crystal; symmetry; system; method; remark; CBM depth below vacuum [eV]
orthorhombic Cd3SSe2; Imm2; (010) surface plane, 12.7 Å thick; PBE; -; 4.6
trigonal InAlPAs; P3m1; (11-20) surface plane, 8.2 Å thick; HSE06; -; 3.5
GeSb2SeTe3; -; sheet; WC; doubtful; 4.7
trigonal HgCd2S2Se; P3m1; (11-20) surface plane, 6.3 Å thick; PBE+D3(BJ); -; 4.2